First-principles data

When Sc₄SbPTe₂ (P2/m) is calculated with r2SCAN meta-GGA, the theoretical E_gap with SO coupling is 0.00 eV.

We ran r2SCAN+U on CsRbPuO₃ (C2/c) and found that its volume per atom is 24.4 Å^3/atom.